Computed values

[r2SCAN+rVV10] ZrPd2Be3 in P6/mmm, (11-21) surface: workfunction = 4.33 eV
[DFT-PBEsol] Au2 Hg2 Ra5 Th1 in P4/mmm: calculated band-gap energy = 0.00 eV
[DFT (r2SCAN)] NbTeS4 in P21/c: net magnetization = 0.00 μB/atom
[a fit to the RPA's screening (on r2SCAN's bands)] O6 Sn2 Zr1 in Pmn21: screening parameter = 1.41 Å⁻¹
[DFT (r2SCAN)] N6 Sc1 Ti5 in C2/m: net magnetization = 0.00 μB/atom
[DFT (r2SCAN)] Ca1 Re4 Si2 in P42/mnm: atomic volume = 15.9 Å3/atom
[r2SCAN+rVV10] In2 S1 Se1 in R3m: ΔHf = -0.67 eV atom⁻¹
[r2SCAN+DMFT at 600 K with a fixed double counting] B1 Co2 Fe1 in Pnma: relative resistivity variation (assumed scattering rate 1/τ → 0.1/τ) = 7 %, thermoelectric power factor S²σ of the paramagnetic phase at 600 K from DMFT = 0.1 μW/(cm K²), paramagnetic DMFT electronic thermal conductivity at 600 K = 15.0 W/m-K